First-principles data

r2SCAN predicts that a vanadium dopant on a Ti site in C11b PdTi2 (5.56% V substitution) has a lattice constant a of 3.094 Å, a lattice constant c of 9.917 Å, a mean distance from the doped site to its 14 nearest neighbours of 2.909 Å and a change in volume per atom of -0.691 %.